Simulation summary

RuOsTe₄(0 0 1) (P2₁2₁2)
functional: r²SCAN+rVV10
surface formation energy: 1.41 J/m^2

Ac3Sb2N (Pnma), (100) surface
functional: r²SCAN
surface formation energy: 0.84 J/m^2

KTaN₂(10-11) (R-3m)
functional: r²SCAN+rVV10
surface formation energy: 1.06 J/m^2

Y₂HfS₅(0 0 1) (Pnma)
functional: r²SCAN+rVV10
surface formation energy: 0.70 J/m^2

Zr₁₉Te₂₀(1 0 -3) (Pm)
functional: r²SCAN
surface formation energy: 0.97 J/m^2

Hf₃N₄(2 0 1) (Pnma)
functional: r²SCAN
remark: may be polar
surface formation energy: 1.70 J/m^2

zinc-blende InAs(1 0 0) (F-43m)
functional: r²SCAN+rVV10
surface formation energy: 0.87 J/m^2
lab value: InAs (F-43m): surface energy 0.43 J/m² (single crystal, (110) face, indentation)

Mg₂TeS(1 0 3) (I-42d)
functional: r²SCAN
surface formation energy: 0.57 J/m^2

NiGeO3 (R-3), (10-14) surface
functional: r²SCAN+U
surface formation energy: 1.34 J/m^2

Zr2PbC (P63/mmc), (10-12) surface
functional: r²SCAN
surface formation energy: 1.67 J/m^2

WTeSe(0001) (R3m)
functional: r²SCAN+rVV10
surface formation energy: 0.21 J/m^2

Sm₂BiSb(20-21) (P6₃/mmc)
functional: r²SCAN
surface formation energy: 0.85 J/m^2

Ca₄SnS₅(0 0 1) (C2/m)
functional: r²SCAN
surface formation energy: 0.38 J/m^2

Rb₂BaAu₄(0001) (R-3m)
functional: r²SCAN
surface formation energy: 0.07 J/m^2

Nb₁₀ZnAl₄(1 0 0) (P4₂/mnm)
functional: r²SCAN
surface formation energy: 2.42 J/m^2

Mg₃In₄Se₉(1 0 -3) (C2)
functional: r²SCAN+rVV10
surface formation energy: 0.61 J/m^2